A two-dimensional (2D) nanosheet of ZrTaSe4 was studied in PET-OMat-S (machine-learned potential), where its mean 2D Young's modulus equals 73.27 N/m.

Within SevenNet-l3i5 (machine-learned potential), a two-dimensional (2D) nanosheet of niobium disulfide is found to have a mean 2D Young's modulus of 71.98 N/m.

A two-dimensional (2D) nanosheet of silicon was studied in GFN1-xTB (tight binding), where its mean 2D Young's modulus equals 57.33 N/m.

Within PBEsol, a two-dimensional (2D) nanosheet of Ga2TeSe is found to have a mean 2D Young's modulus of 63.43 N/m.

Within LDA, a sheet of B4P3N is found to have a mean 2D Young's modulus of 158.4 N/m.

Within PBEsol, a two-dimensional (2D) nanosheet of ScSbTe3 is found to have a mean 2D Young's modulus of 57.60 N/m.

A two-dimensional (2D) nanosheet of tantalum disulfide was studied in PBEsol, where its mean 2D Young's modulus equals 108.3 N/m.

Within PBEsol, a two-dimensional (2D) nanosheet of SnPtTeSSe2 is found to have a mean 2D Young's modulus of 63.40 N/m.

A sheet of AlBN2 was studied in PBE+D3, where its mean 2D Young's modulus equals 150.4 N/m.

Within PBE, a two-dimensional (2D) nanosheet of aluminum nitride is found to have a mean 2D Young's modulus of 114.1 N/m.

Within r2SCAN, a two-dimensional (2D) nanosheet of cadmium bromide is found to have a mean 2D Young's modulus of 26.35 N/m.

Within PET-OMAD-S (machine-learned potential), a sheet of Mo2WS3Te3 is found to have a mean 2D Young's modulus of 108.9 N/m.

Within SevenNet-l3i5 (machine-learned potential), a two-dimensional (2D) nanosheet of InGa5Se6 is found to have a mean 2D Young's modulus of 44.69 N/m.

A sheet of ScCl3 was studied in MACE-MPA-0 (machine-learned potential), where its mean 2D Young's modulus equals 19.92 N/m.

Within PBEsol, a two-dimensional (2D) nanosheet of B3P2N is found to have a mean 2D Young's modulus of 163.6 N/m.

A two-dimensional (2D) nanosheet of AlB3N4 was studied in PBE+D3, where its mean 2D Young's modulus equals 185.9 N/m.

A two-dimensional (2D) nanosheet of tin diselenide was studied in PET-MAD-S 1.6+D3(BJ) (machine-learned potential), where its mean 2D Young's modulus equals 58.82 N/m.

A sheet of InGaSe2 was studied in SevenNet-l3i5 (machine-learned potential), where its mean 2D Young's modulus equals 43.54 N/m.

Within PET-MAD-S 1.6 (machine-learned potential), a two-dimensional (2D) nanosheet of Mg3BrCl5 is found to have a mean 2D Young's modulus of 38.90 N/m.

A two-dimensional (2D) nanosheet of B4PN3 was studied in PET-MAD-S 1.6 (machine-learned potential), where its mean 2D Young's modulus equals 233.8 N/m.

A two-dimensional (2D) nanosheet of InGaSTe was studied in PET-OMAD-S (machine-learned potential), where its mean 2D Young's modulus equals 51.55 N/m.

Within PBEsol, a two-dimensional (2D) nanosheet of H2Al2S3O is found to have a mean 2D Young's modulus of 57.76 N/m.

Within PBE, a two-dimensional (2D) nanosheet of HfSTe is found to have a mean 2D Young's modulus of 61.00 N/m.

A two-dimensional (2D) nanosheet of InAlSSe was studied in PET-MAD-S 1.6 (machine-learned potential), where its mean 2D Young's modulus equals 65.68 N/m.

Within PBEsol, a two-dimensional (2D) nanosheet of SnGeC2 is found to have a mean 2D Young's modulus of 117.0 N/m.

A two-dimensional (2D) nanosheet of tungsten ditelluride was studied in r2SCAN, where its mean 2D Young's modulus equals 91.29 N/m.

Within r2SCAN, a two-dimensional (2D) nanosheet of WSeTe is found to have a mean 2D Young's modulus of 107.2 N/m.

A two-dimensional (2D) nanosheet of boron nitride was studied in LDA, where its mean 2D Young's modulus equals 282.2 N/m.

A two-dimensional (2D) nanosheet of Si5C3 was studied in PBEsol, where its mean 2D Young's modulus equals 124.5 N/m.

Within r2SCAN, a sheet of MgCl2 is found to have a mean 2D Young's modulus of 33.92 N/m.

A two-dimensional (2D) nanosheet of magnesium bromide was studied in PBEsol, where its mean 2D Young's modulus equals 29.39 N/m.

A two-dimensional (2D) nanosheet of PbSnSe2 was studied in PBEsol, where its mean 2D Young's modulus equals 52.59 N/m.